Calculated properties

With r2SCAN+rVV10, we obtain for Pca2₁ HfO2 ((111) film, biaxial in-plane strain of -1%) an effective coordination number of Hf of 6.8, a mean bond length of Hf of 2.125 Å, an effective coordination number of O of 3.4 and a mean bond length of O of 2.123 Å.